Calculated properties

[MACE-MPA-0 (machine-learned potential)] orthorhombic Ti₂ZnO (001) [Cmcm], 4.1 Å film: surface energy per unit area = 1.18 J m⁻²
[r2SCAN+SOC] tetragonal ScAu₄ [I4/m]: DOS within ~0.2 eV of EF = 0.270 states/eV per atom
[DFT (PBEsol)] hexagonal V₄ZnAlC₂ [P6̄m2]: frequency of the lowest Γ-point optical mode (negative values denote imaginary frequencies) = 96.90 cm⁻¹
[r2SCAN meta-GGA] rhombohedral NiGaF₆ (101̄0) [R3̄], 7.1 Å film: average nearest-neighbor distance = 1.784 Å, film thickness t from the outermost nuclear positions = 8.198 Å, smallest interatomic separation = 1.703 Å
[HSEsol] TaNiSi [R-3m], (10-11) surface, 13.2 Å film (remark: doubtful: it includes the strain energy of another functional's geometry): surface energy per unit area = 2.63 J m⁻²
[SevenNet-l3i5 (machine-learned potential)] orthorhombic WGeSi [Fmm2], gallium substituting for silicon (site 2 of 3), 1 in 12: substitution energy E_sub = 0.44 eV
[optB88-vdW] Sr3Mn2FeO9 [P3m1]: DOS within ~0.4 eV of EF = 0.294 states/eV per atom, degree of spin polarisation around EF = 20.17 %, maximum local spin moment = 2.808 μB
[PBEsol+DMFT] rhombohedral Ta₃V₃Si₂ [R32]: largest lasting magnetic moment of any d shell in the paramagnetic regime = 0.366 μB, largest instantaneous d-electron local moment = 1.873 μB, quasiparticle mass enhancement = 1.236